Computed values

HSE06 run on Cs2GeClBr3 (Immm), -2% biaxial strain in the (001) plane finished: maximum first-shell Cl–neighbour separation r_max = 2.614 Å, strain perpendicular to the (001) plane = 1.042 %
HSE06+D3 run on dichlorodifluoromethane (Fdd2), at 4 GPa finished: maximum first-shell Cl–neighbour separation r_max = 1.725 Å, change in cell volume = -23.20 %
HSE06+D3 run on thallium indium chloride (TlInCl6) (C2), -2.4% biaxial strain in the (001) plane finished: maximum first-shell Cl–neighbour separation r_max = 2.587 Å, strain perpendicular to the (001) plane = 1.034 %
HSE06+D3 run on CCl3F3Si (C2/m), +2.4% uniaxial strain along [100] finished: maximum first-shell Cl–neighbour separation r_max = 2.009 Å
HSE06 run on Sr2CaMgCl8 (Cmmm), -1% biaxial strain in the (100) plane finished: maximum first-shell Cl–neighbour separation r_max = 2.883 Å, strain perpendicular to the (100) plane = 0.516 %
r2SCAN+rVV10 run on Sn2H2Cl4 (P21/c), +2% biaxial strain in the (001) plane finished: maximum first-shell Cl–neighbour separation r_max = 2.357 Å
PBEsol run on LaCN2Cl (P21/m), -1.2% biaxial strain in the (001) plane finished: maximum first-shell Cl–neighbour separation r_max = 3.449 Å, strain perpendicular to the (001) plane = 1.062 %
r2SCAN+D3(BJ) run on ScICl (P1), +0.75% biaxial strain in the (001) plane finished: maximum first-shell Cl–neighbour separation r_max = 2.823 Å, strain perpendicular to the (001) plane = -0.442 %